Calculated properties

Q: What does HSE06 ΔSCF on r2SCAN geometries give for a zinc atom occupying an aluminum lattice site neighboring a zirconium atom occupying an aluminum lattice site in w-aluminum nitride (charge 0, atom: Zr with 4 N at 2.01 to 2.05 Å, part of the defect) (remark: such values missed their lab check, which had only other elements)?
A: The core-level Zr 3d binding-energy shift (relative to Zr on Al's site at charge +1) is -0.66 eV.

Task: estimate the ωB97M-V/SMD//B3LYP-D4 result for the oxidation of the Si–H bond in the silicon cluster model Si(SiH3)(OH)2–H by peracetic acid in water (3 extra explicit H2O, [etchant] = 1 M, multistep oxidation pathway) (remark: this method missed its lab check).
Answer: continuum solvation part of the Gibbs energy barrier at 25 °C -8.8 kJ/mol, zero-point part of the Gibbs energy barrier at 25 °C 6.6 kJ/mol and thermal enthalpy part of the Gibbs energy barrier at 25 °C -4.4 kJ/mol

Task: estimate the LDA result for a bilayer of GaSe-type GaInS2 (S-In-Ga-S from the bottom) on PtSe2 in AbC AbbA stacking (anion positions in capital letters, lowest plane first, strained to remove the lattice mismatch) (remark: not checked against measurements).
Answer: interlayer spacing between the facing atomic planes 2.708 Å, electrostatic potential step (vacuum above minus below) 481.0 mV, interlayer shear mode of rigid layers 19.9 cm-1 and interlayer breathing mode of rigid layers 25.0 cm-1

Q: What does BEEF-vdW on rescaled rev-vdW-DF2 geometries give for Ir in place of one Si atom in the top plane of the Si-terminated tetragonal WSi2(112) surface (Ir relaxes off the site) (remark: the same calculation in rev-vdW-DF2 missed its lab check on pure metals; metastable, as the impurity lies over 1 eV lower away from the site)?
A: The substitution energy (Ir taken from solid Ir, Si returned to solid Si) is 0.89 eV and the segregation energy (from the like site 4.4 Å deep, negative if this site is favored) is -1.40 eV.

Task: estimate the HSE06 result for a chromium atom occupying an aluminum lattice site in rhombohedral lanthanum aluminate (space group R-3c, rhombohedral) (lowest-energy configuration for each charge state) (remark: rough, as the host's stress is far from linear; the supercell may bias an open shell's anisotropy; not checked against measurements).
Answer: change in formation energy at a hydrostatic volume change of -1.5% (charge 0) 84 meV, change in formation energy at a hydrostatic volume change of +1.5% (charge 0) -80 meV, change in formation energy at +2% biaxial strain in the (001) plane (charge 0) -191 meV, change in formation energy at -1% strain under uniaxial stress along [100] in the most favourable orientation (charge 0) 16 meV and change in formation energy at +1% strain under uniaxial stress along [100] in the most favourable orientation (charge 0) -24 meV

Q: What does r2SCAN+rVV10//rev-vdW-DF2 give for the reaction Ru(CH2CHCH2)2(cod)* → Ru(CH2CHCH2)(CH2CHCH)(cod)* + H* on Ru(0001) precovered with 10.1 H per nm² (1.59 nm² cell, cod: 1,5-cyclooctadiene) (remark: the same calculation in rev-vdW-DF2 missed its lab check on clean surfaces' barriers; the search may have missed a lower arrangement of the layer; the barrier may be too low, as DFT didn't follow the whole path; any barrier to entering the layer is left out)?
A: The energy of the transition state relative to the gas-phase reactant is -1.33 eV.

Q: What does ωB97M-V/SMD//B3LYP-D4 give for the third intermediate along the hydrolysis pathway of SiO2 in water, modeled as Si-O bond cleavage in the Si(OH)2F-OSiH3 cluster (6 further explicit waters, in pure water, associative path; at this point: adduct)?
A: The Si-O Wiberg bond order (bond to the leaving group) is 0.37, the intrinsic atomic orbital charge on the central Si is 1.92 e and the intrinsic atomic orbital charge on the leaving O is -0.86 e.

Task: estimate the ωB97M-V//r2SCAN+rVV10 result for the reaction Ag* + DME(g) → Ag(DME)* (DME = 1,2-dimethoxyethane) at a top Ag atom (originally bonded to 4 Cl) on AgCl(100) surface (surface unit cell of 1.81 nm²) (remark: not checked against measurements; the whole slab distorted, so it may not be the real surface).
Answer: reaction energy of the ligand's uptake -0.81 eV

Q: What does r²SCAN give for a freestanding 0.71 nm (111) film of Ag (silver) (space group Fm-3m, cubic) (thickness: 3 atomic layers, top-side adsorbate: ordered F at 6.9 atoms/nm², temperature: 300 K, transport direction: [1-21]) (remark: not checked against measurements)?
A: The ballistic conductance per width is 6.40 G₀/nm, the ballistic conductance per cross-sectional area is 0.698 ×10¹⁵ S/m², the ratio to the bulk's ballistic conductance per area is 0.804, the ratio to the bulk's conductivity (at the same constant relaxation time) is 0.643 and the ratio to the clean film's ballistic conductance (along the same crystal direction) is 0.766.

Task: estimate the r2SCAN ΔSCF on r2SCAN+rVV10 geometries result for a C atom (bonded to H and 2 C) of intact adsorbed hexafluoroacetylacetone (enol) on F/a-Al2O3 at 7.2 F atoms nm⁻² (adsorbate coverage of 0.90 per nm²) (remark: not checked against measurements; one small patch, and a learned potential made the glass; the surface is metastable, as it has a lower form).
Answer: initial-state part of the C 1s shift (relative to C bonded to H and 2 C in gaseous Hhfac) 1.00 eV

Task: estimate the PBEsol on r2SCAN+rVV10 geometries result for a zero-bias junction of w-Al0.75Y0.25N(0001) with Ta-terminated TaC(111) on both sides (8-cation-layer film, minority cations ordered in zigzag chains, NaCl-type TaC electrodes strained to the film's lattice, monodomain, sharp interfaces) (remark: the same calculation in HSE06 missed its lab check; the electrode is strained by up to 6.2%).
Answer: electron barrier (interface that the polarization points away from) 0.64 eV, electron barrier (interface that the polarization points toward) 0.88 eV, hole barrier (interface that the polarization points away from) 2.09 eV and hole barrier (interface that the polarization points toward) 1.85 eV

Task: estimate the rev-vdW-DF2 result for adsorbed CH3 on Al-terminated RuAl(100) carrying 14.9 pre-adsorbed F per nm² (1.07 nm² surface supercell) (remark: the surface itself rearranges).
Answer: shortest bond from adsorbate C to surface Al 1.96 Å and C-H bond length within the adsorbate 1.10 Å

Q: What does ωB97X-D3(BJ) give for the product complex of the gas-phase protolysis Ir(acac)(CO)2 + HBr → IrBr(CO)2 + Hacac (singlet; Hacac: acetylacetone (enol), acac: acetylacetonate)?
A: The Ir-O distance (bond that the reaction breaks) is 2.12 Å, the Ir-O Mayer bond order (bond that the reaction breaks) is 0.29, the H-Br distance (bond that the reaction breaks) is 4.08 Å, the H-Br Mayer bond order (bond that the reaction breaks) is 0.00, the Ir-Br distance (bond that the reaction forms) is 2.46 Å and the Ir-Br Mayer bond order (bond that the reaction forms) is 0.72.

Q: What does DD-r2SCAN give for Se on Si's site next to Te on Si's site in diamond cubic Si (space group Fd-3m) (in its lowest form at each charge)?
A: The relaxation volume (charge 0) is 15.8 Å³, the slope of the formation energy with tensile biaxial strain in the (001) plane (charge 0) is -123 meV/%, the slope of the formation energy with tensile strain under uniaxial stress along [110] (charge 0, minimum over orientations) is -67 meV/% and the slope of the formation energy with tensile strain under uniaxial stress along [110] (charge 0, maximum over orientations) is -48 meV/%.

Task: estimate the r²SCAN result for the fluorine interstitial in Au (gold) (space group Fm-3m, cubic) (lowest-energy site, F coordinated by 4 Au).
Answer: shortest F-Au distance 2.26 Å and distance of F from the nearest ideal Au site 1.78 Å

Task: estimate the HSE06 on r2SCAN+rVV10 geometries result for O-doped wurtzite AlN with O on 6.25% of anion sites and charge-compensating vacancies on 2.08% of cation sites ((0001) film at -1% biaxial strain, Al47N45O3 cell, lowest unconstrained path found for polarization reversal in 48 formula units) (remark: not checked against measurements).
Answer: switching barrier 84.7 meV per formula unit